Computed values

formula & system & theory & nearest Ni neighbor distance of the Sn solute [angstrom] & nearest Al neighbor distance of the Sn solute [angstrom] & net Bader charge of the Sn solute [e] & Voronoi cell volume of the Sn solute [Å3] \\
\hline
Sn substituting for Al at the Σ3 (111)[1-10] symmetric tilt grain boundary in CsCl-type NiAl & most stable site, one solute atom per 0.57 nm² & r²SCAN & 2.65 & 2.99 & 0.23 & 14.8 \\